Simulation summary

[r²SCAN] SrAu4Si [Cmcm]: average interband dielectric loss factor ε″ over the 800–2500 nm band = 53
[r2SCAN+U+rVV10] K3Cu2PuCl9 [C2/m]: saturation magnetization = 0.12 T, spin polarization at the Fermi level = 100 %